DFT (r2SCAN) run on amorphous La0.9Ti0.1O1.55/GaN interface (remark: a learned potential made the glass) finished: insulator density = 6.00 g/cm³, insulator's optical permittivity = 4.31